When PbBi2SnO6 [R3] (-1% biaxial strain in the (10-10) plane) is calculated with MACE-MPA-0 (machine-learned potential), the ΔE vs. the undeformed cell is -0.820 meV per atom and the mean in-plane stress (negative in compression) is -0.633 GPa.
We ran LDA on ZnGaAlSe4 [I-4] (under an applied pressure of 1 GPa) and found that its V/N is 22.4 Å³/atom.
We ran GGA-PBEsol on Sc2BiO4I [P4/mmm] and found that its hole effective mass (harmonic mean over directions) is 1.016 mₑ.
We ran GGA-PBE on half-Heusler MgCuBi [F-43m] and found that its density of electronic states g(E) within roughly 0.2 eV on either side of the Fermi level is 0.188 states/eV per atom and its ⟨vF⟩ is 8.093 10⁵ m/s.